First-principles data

## ZrRhAu intermetallic in I4mm
PBEsol results
wavenumber of the lowest-lying optical phonon at the Brillouin zone centre (negative if imaginary): 117.3 cm-1

## Cd2Hg3Se2Te3 in Cm, neutral Se-on-Te antisite (next to 1 Cd and 3 Hg), 30-atom cell, from the pure elements
PBEsol results
defect formation energy: -0.21 eV

## WReS2Te2 in Cm
r2SCAN+D3(BJ) results
density: 8.843 g/cm³
mean nearest-neighbour (NN) spacing: 2.493 Å
a-axis length: 27.48 Å
b lattice parameter: 3.266 Å
cell length c: 5.886 Å
∠(a, c) of the conventional cell: 101.3 degrees

## cinnabar-type mercuric selenide, Si substituting for Se, 1/12 substitution
SevenNet-l3i5+D3(BJ) (machine-learned potential) results
substitution energy: 1.72 eV

## magnesium aluminum oxide spinel in Fd-3m, Co substituting for Mg, 1/8 substitution
r2SCAN+rVV10 results
remark: doubtful: it includes the strain energy of another functional's geometry
substitution energy: 3.73 eV

## Ti4CrGa3 intermetallic in I4/mmm
r2SCAN+SOC results
density of states within about 0.4 eV of the Fermi energy: 0.728 states/eV per atom

## silver manganese titanium selenide (Ag2Mn2TiSe6) in P-31m
WC results
remark: doubtful: it includes the strain energy of another functional's geometry
ΔEf: -0.43 eV per atom

## Cu2HgSiS2TeSe in P1
HSE06 results
calculated electronic band gap: 1.19 eV